Computed values

## clean (-111)-oriented slab of monoclinic HfO2, etch step PF3(g) → F (on 1 Hf) + PF2 (on 2 Hf and 1 O) (PF3 breaking its P-F bond), surface unit cell of 1.31 nm²
r2SCAN+rVV10 results
remark: the saddle covers only a later part of the step
ΔZPE of the transition state relative to the separated reactants: 0.02 eV

## Si32P4O74 supercell representing PSG with Si/P = 8, reaction P-O + H2O → P-OH + H-O of one molecule with one P-O bond, for one 1.54 Å bond taken as typical, with O (linking 1 P and 1 Si at 157°) displaced from the attacked P (4-fold coordinated by O)
r2SCAN+rVV10 results
remark: the glass is a bond-switching model; the highest of 2 saddles; the H passes by way of another atom; a higher saddle may lie on the way
ZPE correction to the barrier measured from the separated reactants (free gas and empty glass): 0.01 eV

## amorphous Si28B6P4O75 (BPSG, 3 B : 2 P : 14 Si), reaction P-O + H2 → P-H + H-O of one molecule with one P-O bond, for one 1.56 Å bond taken as typical, with O (linking 1 P and 1 Si at 147°) displaced from the attacked P (4-fold coordinated by O)
r2SCAN+rVV10 results
remark: the glass is a bond-switching model; the highest of 2 saddles; the H passes by way of another atom; a higher saddle may lie on the way
ZPE correction to the barrier measured from the separated reactants (free gas and empty glass): 0.14 eV

## hydrogenated amorphous silicon carbon nitride (SiCN:H) with 39 at.% H (model composition Si36N22C28H54), reaction Si-CH3 + H2 → Si-H + CH4 of one molecule with one Si-CH3 bond, attack at the Si of one SiN2C2 unit, 1.85 Å bond picked for low final-state energy, leaving C attached to 3 H and 1 Si at 108°, 110° and 114° to this bond
r2SCAN+rVV10 results
remark: the glass is a bond-switching model; other bonds change too
ZPE correction to the barrier measured from the separated reactants (free gas and empty glass): 0.15 eV

## α-cristobalite SiO2(101) at a single-silanol coverage of 4.9 groups/nm², etch step (*O)3ZrF + HCl(g) → (*O)2ZrClF···*OH (HCl adding across the Zr-O back bond; Zr in place of the reacting Si atom), 1.63 nm² supercell
r2SCAN+rVV10 results
ΔZPE (separated reactants → TS): 0.02 eV
zero-point energy correction to the reaction energy relative to the separated reactants: 0.14 eV

## Si2N2O with an amorphous structure, reaction Si-O + HF → Si-F + H-O of one molecule with one Si-O bond, for one representative 1.64 Å Si–O bond, attacked Si coordinated by 1 O and 3 N, leaving O by 2 Si, Si–O–Si angle 114°
r2SCAN+rVV10 results
remark: a learned potential made the glass; the attacked bond doesn't fully break
ZPE correction to the barrier measured from the separated reactants (free gas and empty glass): 0.04 eV
zero-point contribution to the energy of reaction (referenced to the isolated molecule and pristine glass): 0.06 eV

## a-SiOₓ (x = 1.75, Si40O70 model), reaction Si-O + NH3 → Si-NH2 + H-O of one molecule with one Si-O bond, for a representative 1.63 Å Si–O bond, attacked Si coordinated by 3 O and 1 Si, leaving O by 2 Si, Si–O–Si angle 147°
r2SCAN+rVV10 results
remark: the glass is a bond-switching model; the attacked bond doesn't fully break
ZPE correction to the barrier measured from the separated reactants (free gas and empty glass): 0.01 eV

## a-SiOCN (11 at.% H, Si40O40N18C10H14 supercell), reaction Si-N + NH3 → Si-NH2 + H-N of one molecule with one Si-N bond, attack on one representative Si center with 1 O, 2 N and 1 C neighbors, breaking its 1.77 Å bond to the N that bridges 3 Si at 107° and 122° to that bond
r2SCAN+rVV10 results
remark: the glass is a bond-switching model; leaves out any barrier to the bond's final parting
ZPE correction to the barrier measured from the separated reactants (free gas and empty glass): 0.03 eV

## amorphous SiBCN with 8% H (modelled as Si28B24N54C8H10), reaction Si-N + H2 → Si-H + H-N of one molecule with one Si-N bond, at one 1.75 Å bond picked as typical, with the attacked Si bonded to 4 N, and the leaving N to 1 B and 2 Si at angles of 109° and 129° to the bond
r2SCAN+rVV10 results
remark: the glass is a bond-switching model; this glass's gap and easiest reactions may be those of defects; the attacked bond doesn't fully break
ZPE correction to the barrier measured from the separated reactants (free gas and empty glass): 0.18 eV

## LaAlO3 with an amorphous structure, reaction La-O + NH3 → La-NH2 + H-O of one molecule with one La-O bond, breaking one 2.28 Å bond, chosen for its low saddle-point energy, between an attacked La with 6 O ligands and a leaving O linking 3 La at 103° and 114° to the bond
r2SCAN+rVV10 results
remark: a learned potential made the glass; other bonds change too; the attacked bond doesn't fully break
ZPE correction to the barrier measured from the separated reactants (free gas and empty glass): 0.02 eV
zero-point contribution to the energy of reaction (referenced to the isolated molecule and pristine glass): 0.10 eV